Simulation summary

| compound | space group | case | theory | remark | CBM effective mass [m_0] |
|---|---|---|---|---|---|
| monoclinic Zr₃Ti₂S₁₀ | C2/m, monoclinic | - | MS1 | doubtful | 0.93 |
| monoclinic InGaS₂ | C2/m, monoclinic | - | BEEF-vdW | - | 0.21 |
| rhombohedral SbSeCl | R3̄m, rhombohedral | 2D form, 1 layer | HSE12+SOC | - | 0.20 |
| tetragonal AgZn₂GaS₄ | I4̄2m, tetragonal | - | r2SCAN | - | 0.19 |
| tetragonal Li₂TlI₃ | P4̄m2, tetragonal | - | mBEEF | - | 0.58 |
| rhombohedral SiSbSe₃ | R3̄, rhombohedral | 2D form, 2 layers | r2SCAN+D3(BJ)-ATM+SOC | - | 0.17 |
| monoclinic Pb₃SSeTe | P2₁/m, monoclinic | - | r2SCAN | doubtful | 0.50 |
| monoclinic Cu₂ZrS₃ | C2/m, monoclinic | - | HISS | - | 0.85 |
| trigonal Rb₃K₃Cd₆AsP₅ | P31m, trigonal | - | r2SCAN | - | 0.07 |
| monoclinic In₂TeSe | Cm, monoclinic | - | HISS | - | 0.21 |
| tetragonal ThNAt | P4/nmm, tetragonal | 2D form, 3 layers | r2SCAN+rVV10 | - | 0.54 |
| monoclinic Bi₂Sb₄S₃Te₆ | Cm, monoclinic | 2D form, 2 layers | HISS | - | 0.17 |